First-principles data

[r2SCAN] Ni2Si/Si(111) contact, with segregated Sb: interfacial energy σ = 0.82 J/m²
[r2SCAN] Al substituting for Si at the ZrSi2(010)/Si(001) interface, 1.69×10¹⁴/cm² (remark: an idealized interface; this method failed its lab check): change in electron barrier height upon doping = 0.05 eV
[r2SCAN+rVV10 with HSE06 band edges] Fm-3m Rh(110)/I4_1/amd TbPO4(100) (remark: this method failed a lab check: a barrier's change between two metals on one substrate; 4f levels left out): electron injection barrier = 3.71 eV, hole injection barrier = 4.20 eV
[r2SCAN] amorphous Hf2Y2O7/GaN interface (remark: a learned potential made the glass): ρ (insulator) = 7.044 g cm⁻³, high-frequency dielectric constant of the insulator = 3.930
[r2SCAN] PdCoO2 on N-terminated diamond(111): interfacial energy σ = 2.94 J/m²
[r2SCAN+rVV10 with HSE06 band edges] Ag(111) coating on polar orthorhombic hafnia-type ZrO2(110): electron injection barrier = 2.32 eV
[r2SCAN+rVV10] film of P4/mbm KAlF4(102) on I-42d AgAlS2(110): work of separation W_sep = 0.47 J/m², shortest interatomic distance across the interface = 1.77 Å, interfacial dipole energy = -1.65 eV
[HSE06 + SOC] interface of In0.3125Ga0.6875As0.375P0.625 with AlxGa1−xAs (x = 0.0625), (001) orientation, at the in-plane lattice constant of GaAs: conduction band offset ΔE_c (positive if lower in In0.3125Ga0.6875As0.375P0.625) = -0.024 eV, valence band offset ΔE_v (positive if lower in Al0.0625Ga0.9375As) = -0.205 eV, calculated E_g(In0.3125Ga0.6875As0.375P0.625) = 1.603 eV, calculated E_g(Al0.0625Ga0.9375As) = 1.373 eV
[r2SCAN+rVV10] film of P2_1/m Ta2Se3(10-1) on Fm-3m PbS(110) (remark: this method failed a lab check: work of separation): work of separation W_sep = 0.39 J/m²
[r2SCAN+rVV10] film of Pnma Sr2Ge(100) on Pmc2_1 ScAlN2(010) [wurtzite (10-10)]: work of separation W_sep = 1.54 J/m², shortest interatomic distance across the interface = 2.57 Å, interfacial dipole energy = 0.14 eV
[r2SCAN+rVV10] Ag(001) coating on Si2N2O(010): equilibrium interface separation d_eq = 1.83 Å
[r2SCAN with HSE06 band edges] RhSb/Ge(100) contact (remark: this method failed its lab check): electron injection barrier = 0.69 eV, hole injection barrier = -0.04 eV
[r2SCAN+rVV10 with HSE06 band edges] Cmcm Zr3AlN(010)/Cmcm Sr2Ta2O7(010) (remark: this method failed a lab check: a barrier's change between two metals on one substrate): electron injection barrier = -0.14 eV, hole injection barrier = 4.50 eV
[r2SCAN+rVV10] film of Pm-3m TiRe(111) on Fd-3m LaNi2(111): work of separation W_sep = 3.49 J/m², shortest interatomic distance across the interface = 2.38 Å, ΔΦ (TiRe relative to LaNi2) = 1.53 eV
[r2SCAN] largely disordered BaTa/amorphous HfSiO4 interface (remark: a learned potential made the glass; this method failed its lab check): effective work function of the metal on the dielectric = 3.438 eV
[r2SCAN with HSE06 band edges] crystalline Ir3Ta/amorphous HfO2 interface, with 2 O/nm² at the interface (remark: a learned potential made the glass; doubtful): hole injection barrier = 3.138 eV